DFT results

DD-RSH-CAM predicts that Br on As's site in In3AlAs4 (P-43m) (an ordered alloy) has a nearest-neighbour distance d_NN of Br (neighbour: Al), charge +2 of 2.66 Å and a distance of the Br atom from the lattice site, charge +2 of 0.06 Å.